At the GGA-PBEsol level, a (010)-oriented surface of Co-Fe compound CoFe [No. 11] (11.8 Å slab) shows a DOS near EF (about ±0.2 eV) of 0.961 states/eV per atom, a spin polarization P close to the Fermi level of -65.45 % and a maximum atom-resolved spin moment of 2.727 μ_B. At the r²SCAN level, a neutral S vacancy (5-fold site) in covellite CuS [P63/mmc] (36-atom cell, S-rich) shows a defect formation energy of 3.03 eV. At the DFT-LDA level, the yttrium indium gallium oxide Y2InGaO6 [No. 146] shows an energy relative to the composition-weighted average of YInO3 and YGaO3 in their R32 forms of -3.942 meV atom⁻¹. According to DFT-LDA, a (11-20)-oriented surface of δ-WN (7.1 Å slab) (remark: doubtful: it includes the strain energy of another functional's geometry) has a surface energy of 2.53 J m⁻². According to GGA-PBE, the (010) surface of W5Mo [Cmmm] (9.0 Å film) has an average distance from each atom to its closest neighbor of 2.691 angstrom, a height difference between the highest and lowest nuclei in the film of 6.623 angstrom and a separation of the closest pair of atoms of 2.676 angstrom. According to GGA-PBEsol, BaSrSbVO6 [No. 216] has a maximum atom-resolved spin moment of 1.465 μ_B. According to r²SCAN, a (11-20)-oriented surface of wurtzite CdS [No. 186] (6.2 Å slab) has a surface energy of 0.45 J m⁻². At the EAM (force field) level, the Ti-Cu-Al compound Ti2CuAl [No. 123] shows a compression modulus of 84 GPa.